We ran LAK on r²SCAN geometries on an O atom (bonded to 2 Ga and 1 Zn; 2.35 Å from the defect) at an O vacancy holding two H (charge +2; as one H on metal and a hydroxyl; the missing O was bonded to 2 In and 1 Ga; nearest metals Ga at 1.8 Å, In at 2.3 Å, In at 2.4 Å, Ga at 3.2 Å and In at 3.4 Å) in a-InGaZnO₄ at a low density of 5.24 g/cm³ (remark: such values missed their lab check; a learned potential made the glass) and found that its C_Q (e²qQ/h) of ¹⁷O is 4.67 MHz.